{"compound": "α-phase AlF3(11-20)", "system": "top Al atom (originally bonded to 5 F) carrying 1 Me2amd (the surface has 1 F fewer; Me2amd = N,N'-dimethylacetamidinate), A = 1.39 nm² per surface cell", "method": "r²SCAN+rVV10", "Bader charge of the Al atom [e]": 2.62, "total Bader charge of the ligands [e]": -0.75, "outward displacement of the Al atom [Å]": 0.03, "length of the Al atom's shortest bond to the surface [Å]": 1.77, "number of the Al atom's remaining bonds to the surface": 4}
{"compound": "dissociation of adsorbed OCHNCHC(O)O into adsorbed OCHNCHCO and O on Cu(111)", "method": "RPBE//rev-vdW-DF2", "remark": "not checked against measurements", "reaction energy (each species adsorbed separately) [eV]": 0.70}
{"compound": "gaseous Mo(NtBu)2F2", "system": "name: bis(tert-butylimido)difluoromolybdenum", "method": "ωB97X-D3(BJ)", "Hirshfeld charge on the Mo atom [e]": 0.87, "Hirshfeld charge on each tert-butylimido ligand [e]": -0.15, "Hirshfeld charge on each F atom [e]": -0.28}
{"compound": "free pair of neutral fluorine and magnesium atoms", "system": "lowest potential curve found, separated-atom asymptote set to zero", "method": "scalar-relativistic LDA", "remark": "not checked against measurements", "interaction energy (0.9 Å apart) [eV]": 43.94, "interaction energy (1 Å apart) [eV]": 24.64, "interaction energy (1.1 Å apart) [eV]": 11.94, "interaction energy (1.2 Å apart) [eV]": 4.202, "interaction energy (1.3 Å apart) [eV]": -0.365, "interaction energy (1.4 Å apart) [eV]": -2.979}
{"compound": "amorphous phase of InGaZnO4 (270 K/ps quench)", "system": "Zn atom (bonded to 4 O; 2.45 Å from the defect) at interstitial H (charge -1; as a hydroxyl; nearest metals Ga at 2.3 Å, Ga at 2.3 Å, Zn at 2.4 Å, Zn at 2.5 Å and In at 3.2 Å)", "method": "LAK on r²SCAN geometries", "remark": "such values missed their lab check; a learned potential made the glass; metals trap two of the electrons, and in HSE06 such forms are almost never as stable as charge +1; includes a lasting rearrangement of the glass", "quadrupole coupling C_Q of ⁶⁷Zn [MHz]": 43.1}
{"compound": "clean (0001) surface of ruthenium", "system": "C atom (in C2H5Ga; bonded to 3 H and C) of reacted GaEt3 (split into C2H5Ga (on Ru) and 2 × C2H5 (on Ru)), areal coverage of 0.99 per square nanometer", "method": "r²SCAN ΔSCF on r²SCAN+rVV10 geometries", "remark": "not checked against measurements; other products may be lower", "initial-state part of the C 1s shift (relative to C bonded to 3 H and C in gaseous GaEt3, after adding the adsorbate-free surface's work function) [eV]": 1.16}
{"compound": "F2 adsorbed on hydroxylated α-cristobalite SiO2(101) with 4.9 single Si–OH groups per nm²", "system": "coverage 0.61 per nm², reacted: split into F (on Si) and OHF (with OH from the surface, unbound), 1 F-F bond opened", "method": "ωB97M-V//r²SCAN+rVV10", "remark": "the same calculation in r2SCAN+rVV10 missed its lab check; other products may be lower", "reactive adsorption energy from the gas (negative if exothermic) [eV]": -2.13}
{"compound": "C6* chain scission to CCCC* and C2* on Ir(211)", "system": "chain-C6: a chain of bare carbon atoms", "method": "r²SCAN+rVV10//rev-vdW-DF2", "remark": "not checked against measurements", "reaction energy (each species adsorbed separately) [eV]": -0.94}
{"compound": "gas-phase reaction Al(CH3CH(CH3)O)(CH3)2 + Si(NH2)4 → Al(CH3CH(CH3)O)(CH3)(NH2) + Si(CH3)(NH2)3", "system": "second reactant: a molecular model of an amino group; surface modeled: silicon nitride", "method": "ωB97X-D3(BJ)", "remark": "another of the model's groups binds in the highest saddle, which may lie too low", "activation entropy at 298 K and 1 bar (from separated reactants, singlet path) [J/(mol K)]": -233.4, "zero-point contribution to the activation enthalpy (from separated reactants, singlet path) [kJ/mol]": 14.2}
{"compound": "Na substituted at the Ti position in non-crystalline TiSi", "system": "average over sites", "method": "RPBE on r²SCAN geometries", "remark": "not checked against measurements; a learned potential made the glass; sites were chosen for an easy hop of the host's atom", "binding energy to a neighbouring Ti vacancy (positive if they attract) [eV]": 0.31}
{"compound": "gaseous ScBr", "method": "PBE0-D3(BJ)", "remark": "a ground state's spin is unsure", "Sc-Br distance (centre to ligand) [Å]": 2.406, "intrinsic atomic orbital charge on the central Sc [e]": 0.43, "Bader charge on the central Sc [e]": 0.70}
{"compound": "freestanding ZrO2 membrane with (010) faces and 5 cation layers, derived from the polar oIII polymorph (Pca2_1)", "system": "without surface passivation, polar axis along [001]", "method": "r²SCAN on r²SCAN+rVV10 geometries", "remark": "not checked against measurements", "energy of the crystal that it was cut from relative to the bulk monoclinic (P21/c) phase [meV per cation]": 50.0}